First-principles data

compound & symmetry & functional & result \\
\hline
rhombohedral NpCsCl$_6$ & #166 & r²SCAN+U & centre of gravity of the occupied Cl 3p states with respect to the top of the valence band -1.47 eV \\
orthorhombic NpBaS$_3$ & #62 & r²SCAN+rVV10 & centre of gravity of the occupied S 3p states with respect to the top of the valence band -2.17 eV \\
rhombohedral Sn$_2$TlKBr$_6$ & #146 & r²SCAN+rVV10 & centre of gravity of the occupied Sn 5s states with respect to the top of the valence band -5.03 eV; Sn 5p PDOS per atom integrated over occupied states 1.5; Br 4p PDOS per atom integrated over occupied states 5.4; centre of gravity of the occupied Br 4p states with respect to the top of the valence band -2.19 eV \\
monoclinic Sn$_3$Cs$_2$I$_8$ & #12 & r²SCAN+rVV10 & centre of gravity of the occupied I 5p states with respect to the top of the valence band -1.74 eV \\
Cs2KYCl6 & P21/c & r²SCAN+rVV10 & centre of gravity of the occupied Cl 3p states with respect to the top of the valence band -0.77 eV \\
NaTlAg2Te2 & P-3m1 & r²SCAN+rVV10 & centre of gravity of the occupied Te 5s states with respect to the top of the valence band -11.12 eV; Te 5p PDOS per atom integrated over occupied states 4.8; centre of gravity of the occupied Te 5p states with respect to the top of the valence band -2.40 eV \\
KSbBr4 & C2/c & r²SCAN+rVV10 & centre of gravity of the occupied Br 4p states with respect to the top of the valence band -1.88 eV \\
orthorhombic BiSeI & #62 & r²SCAN+rVV10 & centre of gravity of the occupied I 5p states with respect to the top of the valence band -1.48 eV \\
Cu2HgSiTe3S & Cm & r²SCAN+rVV10 & centre of gravity of the occupied Te 5s states with respect to the top of the valence band -11.86 eV; Te 5p PDOS per atom integrated over occupied states 4.6; centre of gravity of the occupied Te 5p states with respect to the top of the valence band -3.38 eV; S 3p PDOS per atom integrated over occupied states 4.8; centre of gravity of the occupied S 3p states with respect to the top of the valence band -4.48 eV \\
rhombohedral Pa$_3$NaCs$_4$Se$_8$ & #166 & r²SCAN+rVV10 & centre of gravity of the occupied Se 4p states with respect to the top of the valence band -3.36 eV \\
RbIn4Br5 & I4/m & r²SCAN+rVV10 & centre of gravity of the occupied Br 4p states with respect to the top of the valence band -2.95 eV \\
TlCaVCl6 & P312 & r²SCAN+U+rVV10 & centre of gravity of the occupied Cl 3p states with respect to the top of the valence band -2.44 eV \\